crystal & space group & case & method & mass-weighted structural difference ΔQ = (Σ mi ΔR_i²)^½ between charge states 0 and -1 [amu^½ Å] & maximum ionic displacement between the 0 and -1 charge states [Å] \\
\hline
cubic Y2O3 & Ia-3 & Cl on O's site, net spin 1 μB at charge 0 and 2 μB at charge -1 & HISS & 2.81 & 0.15 \\